Computed values

## near-interfacial germanium vacancy in a SiO2/Si0.5Ge0.5 heterostructure ((001) orientation, Si0.5Ge0.5 strained to match Si), 2.0 Å into the Si0.5Ge0.5 from interface 2, at a site bonded to 1 Ge + 3 Si
HSE06 results
remark: one site in one model; one charge is only metastable; the defect moves or rebonds away from this site; includes a wider rearrangement of the stack; its rebonding leaves an atom further out short of a bond; not converged with the cell's size; this method missed its lab check
E(0/-3) − E_V, with E_V of Si0.5Ge0.5: 0.84 eV
(0/-3) charge transition level below the CBM of Si0.5Ge0.5: -0.10 eV
(0/-3) charge transition level above the VBM of amorphous SiO2: 5.52 eV
CTL (0/-3) depth below the a-SiO2 CBM: 1.96 eV